HSEsol run on Sb6S3Se2Te4 (#8), isolated sheet, 1L nanosheet (remark: doubtful) finished: ionization energy = 5.4 eV
HSE06+D3 run on hafnium zirconium titanium selenide Hf2ZrTiSe8 (#12), isolated sheet, 1L nanosheet finished: calculated minimum direct band gap = 0.850 eV